DFT results

DFT-PBEsol run on hydroxyl-terminated monoclinic ZrO₂(1̄11) with 2.3 terminal and 2.3 bridged OH per nm² plus 2.3 coadsorbed H₂O per nm², band of the bend of OH bonded to Zr (3 modes per cell), 1.3 nm² cell (remark: such values missed their lab check in r2SCAN+rVV10) finished: harmonic wavenumber (intensity-weighted mean) = 673 cm-1
ωB97M-V without VV10//ωB97X-D3(BJ) run on gaseous V(OiPr), name: isopropoxovanadium finished: dipole moment = 1.24 D
r2SCAN with semicore states run on amorphous In-Zn oxide (In:Zn = 1:3), O atom (bonded to 1 In and 3 Zn at 1.96 to 2.12 Å), defect-free, quenched sample 4 (remark: such values missed their lab check; a learned potential made the glass) finished: quadrupole coupling C_Q of ¹⁷O = -2.91 MHz
rev-vdW-DF2 run on the reaction Al(CH3CH(CH2)CH3)(N(CH3)2)* → Al(CH3CH(CH2)CH3)* + N(CH3)2* on Al-terminated γ-TiAl(110) (remark: this method missed its lab check) finished: activation barrier from the adsorbed reactant = 0.75 eV
r2SCAN molecular dynamics run on Al₂O₃, recoil event initiated on the oxygen sublattice, corundum structure, bonded to 4 Al, 190-atom cell at 0 K, kicked about 3° off [11-20], 24° from pointing at a bonded neighbour, on a line that passes 0.2 Å from the O atom 4.8 Å ahead, one trajectory after a recoil of 42.8 eV finished: potential energy over the perfect crystal's (at 28.74 fs) = 26.38 eV, potential energy over the perfect crystal's (at 42.77 fs) = 30.37 eV, potential energy over the perfect crystal's (at 61.84 fs) = 28.66 eV, potential energy over the perfect crystal's (at 94.38 fs) = 25.77 eV, potential energy over the perfect crystal's (at 138.94 fs) = 24.19 eV, potential energy over the perfect crystal's (at 210.92 fs) = 21.74 eV
PBE0-D3(BJ)//ωB97X-D3(BJ) run on gas-phase EI fragmentation GeOBr + e⁻ → [GeBr]⁺ + O + 2e⁻ (remark: not checked against measurements) finished: thermochemical threshold energy at 0 K = 11.35 eV
RPBE//rev-vdW-DF2 run on an adlayer of atomic H on Ni-terminated δ-Ni2Si(100) (axes b < a < c), 1.05 nm² cell (remark: not checked against measurements; at best metastable in rev-vdW-DF2) finished: mean formation energy per adsorbate (15.3 per nm², against H2(g)) = 0.01 eV
DFT-r2SCAN run on amorphous In-Ga-Zn-O (In:Ga:Zn = 2:1:1), In atom (bonded to 5 O and 1 H; to 6 O without the defect; 2.12 Å from the defect) at an O vacancy holding one H (charge +1; as H on metal; the missing O was bonded to 2 In and 2 Zn; nearest metals Zn at 2.0 Å, In at 2.2 Å, In at 2.2 Å, Zn at 2.5 Å and Zn at 3.5 Å) (remark: not checked against measurements; a learned potential made the glass; without the cell's charged background, about 0.2 eV higher per unit of positive charge; with the core hole its sign may differ) finished: initial-state In 1s binding-energy shift (relative to its element's mean in the defect-free film) = 0.56 eV, initial-state In 1s binding-energy shift (relative to the same atom without the defect) = 0.49 eV